Calculations on Hg2BF4 (P-3m1) with HSE06 yield a calculated band gap of 0.34 eV.
Calculations on cubic ScVRu2 (#225) with r²SCAN yield a calculated band gap of 0.00 eV.
With HSE06, we obtain for triclinic LiMoO2 (#2) a calculated band gap of 1.82 eV.
Calculations on tetragonal NaLuO2 (#141) with HSE06 yield a calculated band gap of 5.73 eV.
With r²SCAN, we obtain for hexagonal LaMnNi3Cu (#194) a calculated band gap of 0.00 eV.
Calculations on cubic K2CaBeF6 (#225) with r2SCAN0 yield a calculated band gap of 10.91 eV.
With HSE06, we obtain for LiBSe2 (I-42d) a calculated band gap of 2.83 eV.
With r2SCAN+U, we obtain for tetragonal Ni2CoF6 (#136) a calculated band gap of 4.02 eV.
With r2SCANh, we obtain for tetragonal LiCuGa2Se4 (#82) a calculated band gap of 2.08 eV.
Calculations on tetragonal Cu6TaNbTe8 (#115) with HSEsol yield a calculated band gap of 1.62 eV.
Calculations on monoclinic PdPtI4 (#15) with HSE06 yield a calculated band gap of 1.59 eV.
Calculations on orthorhombic Nb4NiB4 (#71) with PBE yield a calculated band gap of 0.00 eV.
With HSE06, we obtain for CsBF4 (Pnma) a calculated band gap of 10.05 eV.
With PBE, we obtain for thorium brannerite (ThTi2O6) a calculated band gap of 3.00 eV.
Calculations on rhombohedral Tl2Pb2Se3 (#166) with HSE06 yield a calculated band gap of 0.27 eV.
With HSE06, we obtain for monoclinic Se15Br2Cl2 (#5) a calculated band gap of 1.58 eV.
With DD-RSH-CAM with spin-orbit coupling, we obtain for tetragonal ZnGa2GeAs4 (#82) a calculated band gap of 0.86 eV.
With HSE06, we obtain for tetragonal TlInTe2 a calculated band gap of 1.15 eV. In experiments on TlInTe2 (I4/mcm), the band gap is 0.86 eV (indirect).
With PBE, we obtain for AlZrTaO6 (Fdd2) a calculated band gap of 3.88 eV.
Calculations on Rb2AuP (Cmcm) with HSE06 yield a calculated band gap of 1.45 eV.
Calculations on Y2Be4O7 (P-4) with HSE06 yield a calculated band gap of 3.17 eV.
Calculations on tetragonal RbCr2F6 (#99) with r2SCAN+U yield a calculated band gap of 0.54 eV.
Calculations on hexagonal BaCaPb (#194) with r²SCAN yield a calculated band gap of 0.00 eV.
With HSEsol, we obtain for orthorhombic Rb2CuAs (#63) a calculated band gap of 1.70 eV.
Calculations on Hf5Bi (P-62m) with r²SCAN yield a calculated band gap of 0.00 eV.
Calculations on Li2PtH6 (Fm-3m) with r²SCAN yield a calculated band gap of 3.33 eV.
Calculations on monoclinic TlLu6Sc5O18 (#14) with HSE06 yield a calculated band gap of 4.96 eV.
With HSE06, we obtain for KCu2Cl3 (Cmcm) a calculated band gap of 3.68 eV.
Calculations on rhombohedral CoRhCl6 (#146) with r2SCAN+U yield a calculated band gap of 0.00 eV.
Calculations on 12R-K2LiAlF6 with HSE06 yield a calculated band gap of 9.92 eV.
Calculations on tetragonal ScHf2Hg2 (#139) with r²SCAN yield a calculated band gap of 0.00 eV.
With GW (G0W0 from r2SCAN), we obtain for Ba2MgF6 (Fm-3m) a calculated band gap of 10.93 eV.